Compound  Space group  Functional  Result
monoclinic Rb2Y2PuS6  C2/m  r2SCAN+rVV10  mean atomic volume 29.3 Å^3/atom
α-Pb3V2O8  C2  r2SCAN  oxygen 2p occupation number per atom 4.8; barycentre of the filled part of the O 2p band referenced to the valence band edge E_v -2.29 eV
hexagonal Hf2Mn3Ga  P63/mmc  r2SCAN  ΔH_f -0.30 eV atom⁻¹
monoclinic Ta2Pd5Pt5  C2/m  r2SCAN  unscreened Drude plasma energy 2.93 eV; lowest of the three principal unscreened plasma energies 2.70 eV; solar absorptance of an opaque sample 38 %; daylight transmittance of a 10 nm film 14 %; width of the hyperbolic frequency range 0.00 eV; average interband contribution to Im(ε) in the 800–2500 nm range 51
monoclinic K2Zn2O3  P21/c  r2SCAN  DOS effective mass m_d* of the conduction band 0.29 mₑ; conduction band effective density of states N_c at 300 K 3.9e+18 cm⁻³; gap to the next-higher conduction band 3.80 eV; hole eff. mass 1.3 mₑ; effective hole mass for density of states calculations 1.8 mₑ; effective density of states in the valence band at 300 K 5.9e+19 cm⁻³
EuCuScS3  Cmcm  r2SCAN  avg. Bader charge (Eu) 1.52 e; avg. Bader charge (Cu) 0.41 e; avg. Bader charge (Sc) 1.84 e; avg. Bader charge (S) -1.26 e
orthorhombic Sb3O7F  Cmmm  r2SCAN shifted to the HSE06 gap  static index of refraction (electronic only) 1.97; high-frequency dielectric constant 3.90; refractive index n (λ = 589 nm) 2.08; optical birefringence (λ → ∞) 0.044; optical birefringence at 589 nm 0.093; photon energy at which the direct absorption coefficient reaches 1 μm⁻¹ 1.85 eV
tetragonal Ca2Rh5InGe2  P4/mbm  r2SCAN  unscreened Drude plasma energy 3.53 eV; lowest of the three principal unscreened plasma energies 2.39 eV; lowest-energy plasmon 12.50 eV; localised surface plasmon Q factor (−ε_1/ε_2) for 633 nm light 0.23; solar absorptance of an opaque sample 45 %; daylight transmittance of a 10 nm film 30 %
ZrTi2ZnC  P4/mmm  r2SCAN  EFG V_zz (Zr) -20.0 ×10²¹ V/m²; electric field gradient asymmetry η at the zirconium nucleus 0.01; size of the Zr NMR quadrupolar coupling C_Q 85.2 MHz; Zr NQR frequency ν_NQR (highest line) 25.6 MHz; EFG V_zz (Ti) -13.3 ×10²¹ V/m²; electric field gradient asymmetry η at the titanium nucleus 0.04
monoclinic KCuHgBr4  P21/m  r2SCAN+rVV10  energy above hull (E_hull) 39 meV atom⁻¹; cohesive energy (E_coh) 2.55 eV atom⁻¹; density 5.21 g/cm³; spin-orbit-corrected formation energy per atom -0.870 eV atom⁻¹
tetragonal CaHfBi  P4/nmm  r2SCAN+rVV10  daylight transmittance of a 10 nm film 42 %; width of the hyperbolic frequency range 0.29 eV; average interband contribution to Im(ε) in the 800–2500 nm range 9.9
orthorhombic CoPd  Pmma  r2SCAN  avg. Bader charge (Co) 0.40 e; avg. Bader charge (Pd) -0.40 e
tetragonal ScNiGaN  P4/nmm  r2SCAN  unscreened Drude plasma energy 4.10 eV; lowest of the three principal unscreened plasma energies 3.57 eV; lowest-energy plasmon 11.41 eV; solar absorptance of an opaque sample 52 %; daylight transmittance of a 10 nm film 33 %; width of the hyperbolic frequency range 0.00 eV
orthorhombic IrZnGe2  Cmcm  r2SCAN  calculated band-gap energy 0.00 eV
HfTiRh2  Fm-3m  r2SCAN  interband contribution to ε_2 at 3 eV 12; interband contribution to ε_2 at 5 eV 13
tetragonal CaRhAs  I41md  r2SCAN  CIELAB lightness 77; CIE a* 0.00; b* 3; metric chroma C*_ab 3